Computed values

Crystal & Symmetry & Method & Average distance between Sn and its 4 nearest neighbours [Å] & Average distance between Hf and its 4 nearest neighbours [Å] \\
\hline
monoclinic Sn$_{5}$HfSe$_{12}$ & C2, monoclinic & PBEsol & 2.551 & 2.639 \\